Simulation summary

aqueous conversion of [Co(C2H4NO2)3]⁻ (octahedral, quartet, ligand bound by 3 amine N and 3 carboxyl O) to [Co(C2H4NO2)3(H2O)]⁻ (octahedral, quartet, ligand bound by 3 amine N and 2 carboxyl O), balanced by liquid water; ligand, in any protonation state: glycinate | PBE0-D3(BJ)/SMD//B3LYP-D4 with no outer waters (remark: not checked against measurements) | ΔG⦵ at 25 °C 25.6 kJ mol⁻¹
Ti3SiC2 (P63/mmc), Pd on Ti's site, the lowest of the inequivalent sites | optB86b-vdW on r2SCAN geometries (remark: not checked against measurements) | Pd impurity formation energy, referenced to bulk Pd and bulk Ti 2.96 eV
c-In₂O₃, complex formed by a gallium substitutional on indium and a molybdenum substitutional on indium, most stable configuration of each charge state | r²SCAN (remark: not checked against measurements) | min eig(P_ij), elastic dipole tensor, q = +3, E_F − E_VBM = 0 (positive for expansion) -9.2 eV | intermediate principal component of the defect elastic dipole in charge state +3, Fermi energy at the valence-band maximum, positive for a defect that expands the host -5.8 eV | most positive principal value of the elastic dipole tensor for charge state +3, Fermi level pinned at the VBM (positive for an expansive defect) -3.2 eV
*MoF₆ → *MoF₅ + *F on Mo(321) predosed with oxygen to 10.8 atoms nm⁻², in-plane cell area 1.11 nm² | harmonic transition-state theory on RPBE//rev-vdW-DF2 (remark: the layer rearranges into a higher form than its reference, and a lower one may exist; it may split as it lands; may be too fast, as any rise to the separated fragments isn't counted; further bonds break past the saddle) | log10 of the forward rate constant in s⁻¹ at 200 °C 9.1 | log10 of the forward rate constant in s⁻¹ at 300 °C 9.6 | log10 of the forward rate constant in s⁻¹ at 400 °C 10.0
protolytic elimination of HCl from ZrClI₃ + HI to form ZrI₄ in the gas phase | PBE0-D3(BJ)//ωB97X-D3(BJ) (remark: the same calculation in ωB97M-V missed its lab check on transition metals' reaction enthalpies) | 298 K reaction enthalpy 8.8 kJ mol⁻¹
a-HfO₂ (6.7 F/nm²), F atom (bonded to W, and to Hf of the surface; one of 3 alike) of intact adsorbed WF6, adsorbed at an areal density of 0.84/nm² | HSE06 ΔSCF on r2SCAN+rVV10 geometries (remark: not checked against measurements; one small patch, and a learned potential made the glass; the surface is metastable, as it has a lower form; a bond of the surface opens) | ΔBE(F 1s) vs. F bonded to W in WF₆(g) -2.57 eV
iridium (Fm$\bar{3}$m), Cl occupying an off-center position inside the Ir vacancy, supercell with 108 lattice sites | r²SCAN | QTAIM atomic charge q(Cl) -0.29 e | shortest chlorine-iridium distance 2.35 Å | displacement of Cl from the ideal lattice site 0.58 Å | CN(Cl) 3 | relaxation volume 3.8 Å^3 | algebraically smallest principal value of the double-force tensor 6.3 eV
amorphous Ga-Zn oxide (Ga:Zn = 1:5), O atom (bonded to 4 Zn; 2.94 Å from the defect) at an O vacancy holding one H (charge -1; as H on metal; the missing O was bonded to 4 Zn; nearest metals Zn at 1.6 Å, Zn at 1.8 Å, Zn at 2.1 Å, Zn at 2.3 Å and Zn at 3.1 Å) | r²SCAN (remark: such values missed their lab check; a learned potential made the glass; it may ionize in a larger cell; metals trap two of the electrons, and in HSE06 such forms are almost never as stable as charge +1) | ¹⁷O quadrupolar coupling constant C_Q 2.74 MHz | EFG asymmetry parameter η 0.23